{"compound": "B20 ruthenium monosilicide", "system": "carbon at the silicon position", "method": "r2SCAN meta-GGA", "distance from the C atom to its nearest neighbour, Ru (charge 0) [Å]": 2.10, "displacement of the C atom from the lattice site (charge 0) [Å]": 0.27}